{"formula": "amorphous 3:1:2 indium-gallium-zinc oxide", "case": "O atom (bonded to 1 In, 1 Ga and 1 Zn; to 2 In, 1 Ga and 1 Zn without the defect; 2.90 Å from the defect) at interstitial H (charge -1; as H on metal; nearest metals Zn at 1.7 Å, In at 1.9 Å, In at 2.2 Å, In at 2.8 Å and In at 3.2 Å)", "xc": "HSE06 on r²SCAN geometries", "remark": "such values missed their lab check; a learned potential made the glass; usually not the lowest form at this charge", "¹⁷O quadrupole coupling C_Q (eQV_zz/h) [MHz]": 2.85}